Simulation summary

Compound; Space group; Theory; Debye temperature ΘD from the average sound velocity [K]
tetragonal Ni₂PtMo; #139; DFT (PBEsol); 402.3
orthorhombic Al₂CuPd₆; #69; DFT (PBEsol); 349.4